Calculated properties

trigonal GaTaHfC [P3̄m1, no. 164] (-0.5% biaxial strain in the (11-20) plane) was studied in DFT (r2SCAN), where its volume per atom equals 15.0 Å3/atom.

Within DFT (PBEsol), trigonal Al₃Cu₂ [P3̄m1, no. 164] (-1% uniaxial strain along [11-20]) (remark: without LO-TO splitting) is found to have a highest Γ-point phonon frequency of 356 cm^-1.

tetragonal Ga₂InYN₄ [I4̄, no. 82] (-1.2% biaxial strain in the (001) plane) was studied in DFT (r2SCAN), where its minimum optical phonon frequency ω_min at the Γ point (imaginary modes negative) equals 149.6 cm^-1, its relative permittivity ε_r (electronic contribution, averaged over directions) equals 6.319 and its n_∞ (orientational average) equals 2.514.

Within DFT (r2SCAN), InAl2P3 [Immm] (on the lattice of GaAl2P3) is found to have a minimum optical phonon frequency ω_min at the Γ point (imaginary modes negative) of 90.38 cm^-1.

trigonal Sc₃Te₂Se [P3̄m1, no. 164] (-4.5% uniaxial strain along [0001]) was studied in sX-LDA, where its DOS near E_F (about ±0.2 eV) equals 0.534 states/eV per atom.

tetragonal Ba₅Sb₂OTe [P4/mmm, no. 123] was studied in hybrid DFT (HSE06), where its theoretical E_g (direct) equals 1.097 eV.

Within DFT (r2SCAN), rhombohedral Zn₃BeS₃Se [R3m, no. 160] is found to have a theoretical E_g (direct) of 2.941 eV.

Within DFT (PBEsol), hexagonal SnGaZr₄N₂ [P6̄m2, no. 187] is found to have a minimum optical phonon frequency ω_min at the Γ point (imaginary modes negative) of 73.37 cm^-1, an ab-plane electron-phonon resistivity at 300 K of 22.65 uOhm cm, a c-axis resistivity due to electron-phonon scattering at 300 K of 59.56 uOhm cm, an electron-phonon coupling constant λ of 0.493 and a conduction-electron mean free path at 300 K of 5.545 nm.